Simulation summary

r2SCAN+U run on (NixMg1−x)2GeO4 (x = 0.375) in Fd-3m, configurationally random alloy finished: alloy mixing energy E_mix = -6.0 meV atom⁻¹, ΔH_mix/[x(1 − x)] = -0.090 eV per shared site, net spin magnetization = 0.00 μB/atom, density = 5.01 g/cm3, relative excess volume V^E/V_Vegard = -0.1 %
HSE run on monoclinic HfO2 in P21/c, S_O–Zr_Hf complex finished: binding energy for (S_O–Zr_Hf) (q = +4) from S_O (q = +4) + Zr_Hf (q = 0) (> 0 is attractive) = -0.03 eV, binding energy for (S_O–Zr_Hf) (q = +2) from S_O (q = +2) + Zr_Hf (q = 0) (> 0 is attractive) = 0.04 eV, binding energy for (S_O–Zr_Hf) (q = 0) from S_O (q = 0) + Zr_Hf (q = 0) (> 0 is attractive) = 0.04 eV, binding energy for (S_O–Zr_Hf) (q = -1) from S_O (q = -1) + Zr_Hf (q = 0) (> 0 is attractive) = 0.31 eV